Task: estimate the PBE0@PBE result for Pb2AlNbO6 in P4/mmm, #123.
Answer: calculated band gap 3.00 eV

Task: estimate the vdW-DF-cx result for antifluorite potassium telluride.
Answer: calculated band gap 2.25 eV

Task: estimate the PBEsol result for cubic CaRuO3 in Pm-3m (at 2.5 GPa).
Answer: calculated band gap 0.00 eV
In experiments on CaRuO3 (Pnma) at ambient pressure, the band gap is 0 eV (a metal, no gap).

Q: What does SCAN give for Ba2AsNbO6 in P4/mmm, #123?
A: The calculated band gap is 0.00 eV.